DFT results

1. a free-standing (100) film of 6 cation layers cut from monoclinic (P21/c) HfO2, with 1 HF taken up on each face per 27 Å² cell: r2SCAN on r2SCAN+rVV10 geometries (remark: not checked against measurements; sensitive to the arrangement of H) magnitude of the vacuum-level offset between the two faces 0.00 eV
2. a-InGaZnO4 model prepared by cooling at 270 K/ps, In atom (neighbours O at 2.04, 2.09, 2.12 and 2.20 Å; nearest metal Ga at 3.26 Å; 2.16 Å from the defect) with the most spin in its sphere at an O vacancy (charge +1; the missing O was bonded to 2 In and 2 Zn; nearest metals Zn at 1.9 Å, In at 2.2 Å, In at 2.3 Å, Zn at 2.5 Å and Zn at 3.2 Å): LAK on r2SCAN geometries (remark: a learned potential made the glass; this form is never the stable one in HSE06) s-like net spin within the atom's PAW radius 0.050 electrons, p-electron spin moment of the atom within its PAW sphere 0.029 electrons, l = 2 spin population in the atom's PAW augmentation sphere 0.006 electrons
3. aluminum [Fm-3m], decohesion at a (111) layer of interstitial hydrogen atoms, hydrogen sheet concentration 3.63/nm², equivalent to 1 in every 4 primitive planar cells, neutral supercell, split at an interlayer distance of 2.30 Å: r2SCAN+rVV10 on r2SCAN geometries (remark: not checked against measurements) relaxed work of separation W_sep (both surfaces combined) 1.842 J m-2
4. H-transfer step from adsorbed CH2CH to the Mo(321) surface, CH2CH* → C2H2* + H*: RPBE//rev-vdW-DF2 (remark: not checked against measurements) reaction energy relative to isolated adsorbed species, without coadsorbate interactions -1.12 eV
5. gaseous SiH(OMe), name: hydrido(methoxo)silicon: binary-encounter-Bethe (BEB) theory on Hartree-Fock orbitals with an ωB97M-V threshold (remark: not checked against measurements) total ionisation cross section σ_ion for 70 eV electrons 7.98 Å², total ionisation cross section σ_ion for 100 eV electrons 7.68 Å², total ionisation cross section σ_ion for 200 eV electrons 6.03 Å², total ionisation cross section σ_ion for 500 eV electrons 3.51 Å², total ionisation cross section σ_ion for 1000 eV electrons 2.12 Å²
6. zinc-blende GaAs [F-43m], vacancy of Ga, net spin 3 μB at charge 0 and 2 μB at charge -1: DFT (r2SCAN) (remark: the spin is unsure; such values missed their lab check) effective vibrational energy ħΩ of the charge 0 state along the 0/-1 configuration coordinate 11 meV, reorganisation energy λ for q = -1, starting at the q = 0 equilibrium geometry 0.23 eV, Huang–Rhys factor for lattice relaxation after the charge-state change 0 → -1, evaluated in charge state -1 17, effective vibrational energy ħΩ of the charge -1 state along the 0/-1 configuration coordinate 13 meV
7. amorphous phase of Al2O3, one H2O molecule, at rest in the lowest-energy site of one cell, centered 2 Å from the nearest atom of the pristine glass, shortest contact H–O 1.42 Å: r2SCAN+rVV10 (remark: a learned potential made the glass; for the intact gas, which may also react with the glass) molecular Bader charge -0.10 e, longest molecular bond length 1.014 Å, largest shift in position of a host atom 0.22 Å, E_strain (glass) 0.80 eV
8. rock-salt MgO with 1 Ca for Mg in 16 formula units, stress-free, space group Im-3m: r2SCAN+rVV10 (remark: not checked against measurements) VBM O fraction 0.98, oxygen character of the conduction-band-edge states 0.48, magnesium character of the conduction-band-edge states 0.47, calcium character of the conduction-band-edge states 0.05
9. gaseous SrO⁻, doublet, anion of: strontium monoxide: ωB97X-D3(BJ) zero-point energy 0.038 eV, harmonic vibrational wavenumber 620 cm^-1
10. Cu [Fm-3m], step along [010] on the (100) surface, unreconstructed, one layer high, from the vicinal (701) surface with terraces 12.5 Å wide: RPBE on rescaled PBEsol geometries (remark: such dipoles came out smaller than the few measured ones) step-induced dipole moment μ per edge repeat (μ > 0 lowers the work function) 0.095 D
11. B20 rhodium germanide, r2SCAN-optimized geometry: DFT (r2SCAN) resistivity–mean free path product, constant-λ approximation 60.9 ×10⁻¹⁶ Ω m²
12. α-cristobalite SiO2(101) with 4.9 single silanols per nm², N atom (in C6H18N3Sn; bonded to 2 C and Sn) of the adsorbed product of the step O-H* + Sn(NMe2)4 → O-Sn(NMe2)3* + HNMe2, coverage 0.61 per nm²: HSE06 ΔSCF on r2SCAN+rVV10 geometries (remark: not checked against measurements; the product may have lower forms) ΔE_B(N 1s) vs. gas-phase Sn[N(CH3)2]4 (N bonded to 2 C and Sn) 0.84 eV